prereaction complex for the ligand exchange WH2Br3(g) + BH3(g) → WH3Br2(g) + BH2Br(g), doublet; ωB97X-D3(BJ); order of the additional hydrogen-boron bond between the two reacting species from Mayer analysis 0.61; Hirshfeld fragment charge (first reactant) -0.06 e; Nα − Nβ on the first reactant fragment 0.98